Task: estimate the the Bethe-Salpeter equation (on r²SCAN's bands, from HSE06's gap) result for BaSiF6 (barium silicofluoride) (R-3, no. 148) (gap: HSE06).
Answer: first bright exciton energy (based on the HSE06 gap) 9.37 eV

Task: estimate the the Bethe-Salpeter equation (on r²SCAN's bands, from HSE06's gap) result for AgCs2F5 (C2/m, no. 12) (gap: HSE06).
Answer: first bright exciton energy (based on the HSE06 gap) 1.64 eV